crystal  space group  case  functional  remark  result
rhombohedral LiOsSb2O6  R3  with the lattice vectors of LiOsBi2O6  PBEsol  -  calculated band gap 0.00 eV
Rb3MnCl5  I4/mcm  -  PBEsol  -  bulk modulus 14 GPa
orthorhombic Ni2Cu2Sn3  Amm2  -  vdW-DF2  -  volume 19.9 Å³/atom
tetragonal Rh2CuAl3  P4/mmm  -  WC  doubtful: it includes the strain energy of another functional's geometry  energy of formation -0.81 eV/atom